{"compound": "CH3CHCHCH2* → CH2CHCHCH2* + H* on Ru(10-11)", "method": "optB88-vdW//rev-vdW-DF2", "remark": "the same calculation in rev-vdW-DF2 missed its lab check", "reaction barrier measured from the adsorbed reactant [eV]": 0.38}
{"compound": "the reaction MoO2(CH3)Cl* → MoO2Cl* + CH3* on Mo(321)", "method": "optB88-vdW//rev-vdW-DF2", "remark": "the same calculation in rev-vdW-DF2 missed its lab check; the barrier may be too low, as DFT didn't follow the whole path", "reaction barrier measured from the adsorbed reactant [eV]": 0.26}